Simulation summary

r²SCAN+rVV10 run on cubic lanthanum(100)/cubic aluminum phosphide (110) interface (remark: this method failed a lab check: work of separation) finished: ideal work of separation = 1.98 J/m²
r²SCAN+rVV10 run on cubic potassium nickel trifluoride (100)/cubic gallium arsenide (100) interface finished: ideal work of separation = 1.06 J/m², minimum interfacial distance = 1.96 Å, interface dipole Δ = 0.315 eV
r²SCAN+rVV10 run on orthorhombic nickel monosilicide (111)/hexagonal zirconium(0001) interface, lattice match 4 finished: ideal work of separation = 4.50 J/m², minimum interfacial distance = 2.52 Å, contact potential across the interface = 0.159 eV
r²SCAN+rVV10 run on tetragonal lead fluorobromide (001)/cubic ScPdSb(100) interface finished: ideal work of separation = 0.428 J/m², minimum interfacial distance = 2.68 Å, interface dipole Δ = 0.230 eV